With HSE06//r2SCAN+rVV10, we obtain for the reaction 1/2 O2(g) → O(surface) on Si0.5Ge0.5(100)-(2×1), with one Cl on each dimer atom, after adsorbing 0.8 O per nm² (1.23 nm² cell) (remark: r2SCAN+rVV10 missed its lab check on metals; a rebuilt layer, which a real surface needn't reach; one random arrangement of the alloy) a mean reaction energy between zero coverage and this coverage of -3.48 eV. Calculations on Ca on Cu's site at the intrinsic stacking fault on (111) in Cu (Fm-3m) with r2SCAN meta-GGA yield a Bader charge on Ca at the site closest to the fault plane of 1.20 e, a shortest interatomic distance from Ca at the site adjacent to the fault plane (closest site) of 2.647 angstrom, a Bader charge of Ca far from the fault of 1.20 e, a Ca nearest-neighbour distance far from the fault plane of 2.645 angstrom and a relaxation volume Ω_rel in the bulk-like region distant from the fault of 14.4 Å3.